DFT results

## HfPtSe4 (P2/m)
PET-OMAD-S+D3(BJ) (machine-learned potential) results
bulk modulus: 49 GPa

## Hg₄Zn₄S₅Se₃ (Cm, monoclinic)
MACE-MPA-0 (machine-learned potential) results
bulk modulus: 53 GPa

## BNO₄ (I4̄, tetragonal)
SevenNet-l3i5+D3(BJ) (machine-learned potential) results
bulk modulus: 113 GPa

## NiSb (Fm3̄m, cubic)
PBEsol results
bulk modulus: 120 GPa

## InAlO₃ (Imma, orthorhombic)
MACE-MPA-0 (machine-learned potential) results
bulk modulus: 179 GPa

## La₂PN (P4/mmm, tetragonal), lattice fixed to that of Y₂PN
MACE-MPA-0 (machine-learned potential) results
bulk modulus: 179 GPa

## BeGeCTe (I212121)
PET-MAD-S 1.6 (machine-learned potential) results
bulk modulus: 95 GPa

## Sr₂Hg₄CdSn (R3̄m, rhombohedral)
PBE results
bulk modulus: 33 GPa

## alpha-cristobalite GeO2 (P41212)
r²SCAN results
bulk modulus: 21 GPa
measured: GeO2 (argutite, P42/mnm): bulk modulus = 258 GPa (isothermal)

## LaCo₂GeSi (I4mm, tetragonal)
MACE-MPA-0 (machine-learned potential) results
bulk modulus: 110 GPa

## Y₃AlO₆ (R3, rhombohedral)
SevenNet-0 (machine-learned potential) results
bulk modulus: 141 GPa

## Ti4IrNi3Si4 (Pm)
MACE-MPA-0 (machine-learned potential) results
bulk modulus: 167 GPa

## Ag2Hg (P-6m2)
PET-OMAD-S (machine-learned potential) results
bulk modulus: 93 GPa

## MnSe (I4̄m2, tetragonal)
PBE+U results
bulk modulus: 46 GPa

## Cd₃Mg₃S₅Se (Cm, monoclinic)
PET-OMat-S (machine-learned potential) results
bulk modulus: 52 GPa

## Cu₂S (Cmcm, orthorhombic)
PBE results
bulk modulus: 50 GPa

## CsAu₃AsCl (P3m1, trigonal)
PET-MAD-S 1.6+D3(BJ) (machine-learned potential) results
remark: doubtful: it relaxed to a cell whose proportions differ from the given one's by over 8%
bulk modulus: 21 GPa

## Sn₄S₅Se₃ (Cm, monoclinic)
PET-MAD-S 1.6 (machine-learned potential) results
bulk modulus: 44 GPa

## rock-salt CdTe (Fm3̄m, cubic)
PBE results
bulk modulus: 47 GPa
measured: bulk modulus = 68.7 GPa (6-coordinate, high-pressure phase)

## CuTaO3 (Cmcm)
PBE results
bulk modulus: 50 GPa

## Cd₄HgTe₅ (R3m, rhombohedral)
PET-MAD-S 1.6 (machine-learned potential) results
bulk modulus: 37 GPa

## PdSi (P213)
PBE results
bulk modulus: 149 GPa

## Mg₂Zn₄SSe₅ (P3m1, trigonal)
PBE results
bulk modulus: 53 GPa

## LiBiV₂O₇ (C2, monoclinic)
MACE-MPA-0 (machine-learned potential) results
bulk modulus: 37 GPa